{"compound": "PdSmKO3", "space_group": "C2/m", "method": "r2SCAN", "formation enthalpy [eV atom⁻¹]": -2.18}